DFT results

compound  symmetry  system  theory  remark  result
Mo2C  Pbcn  aluminum replacing carbon  PBEsol on r²SCAN geometries  not checked against measurements  solution energy (against bulk Al and diamond) 5.15 eV
an extra Co atom in fluorosilicate glass (SiOF) with 7% F  -  charge +2, Fermi level at mid-gap, mean over cells' lowest sites  PBEsol on r²SCAN geometries  not checked against measurements; the glass is a bond-switching model  solution energy (against bulk Co) 5.25 eV; solution energy (against a free Co atom) -0.57 eV